First-principles data

Re2CaSrO6 [Pmc2_1, #26]; HSE06; E_form: -2.1 eV/atom
Sc5YN6 [C2/m, #12]; AFQMC on cohesion (against r2SCAN); auxiliary-field quantum Monte Carlo correction to the cohesive energy: -0.01 eV/atom
MnHg2F6 [P-1, #2]; r2SCAN+U+rVV10; theoretical density: 7.35 g/cm3; signed distance to the hull of all other phases (positive above): 48 meV atom⁻¹
CdMn2WO6 [R3]; r2SCAN+U+rVV10; largest local moment: 4.13 Bohr magnetons; saturation magnetisation μ_0M_s: 0.00 T; energetic preference for ferromagnetism over the lowest-lying alternative ordering: -25.8 meV per magnetic atom